formula	symmetry	case	functional	result	experiment
LiIn2PS2	P-4m2	start: r²SCAN	GW (G0W0 from r2SCAN)	calculated energy gap 2.30 eV	-
K4H4O	#160	-	hybrid DFT (HSE06)	calculated direct band gap 4.37 eV	-
beta-GaSe	#194	-	DFT (r2SCAN)	highest hole effective mass in any crystal direction 1.45 m_0; vertical energy spacing from the valence band edge to the next band below 1.23 eV; minimum CB to CB+1 separation ΔE_min around the CBM 0.21 eV; minimum splitting between the top two valence bands near the VBM 1.05 eV; mean in-plane me* (r²SCAN) 0.18 m_0	hole mass 0.8 m_e (hexagonal, in the basal plane)
scheelite-type ReAgO4	-	-	DFT (r2SCAN)	r2SCAN electronic dielectric constant 4.52	-
BiYO2Br2	#160	-	DFT (r2SCAN)	magnetic moment per atom 0.00 μ_B/atom	-
intermetallic Li9Nb3Cd2	#123	-	DFT (PBEsol)	atomic volume 18.0 A^3/atom	-
NbVO5 (niobium vanadium oxide)	#9	-	r2SCAN, of the electrons alone, at long wavelengths	index of refraction 2.182; birefringence Δn 0.186	-
Cs2NaAlH6 (cesium sodium aluminum hydride)	#225	-	r2SCAN+rVV10	atomic volume 15.5 A^3/atom	-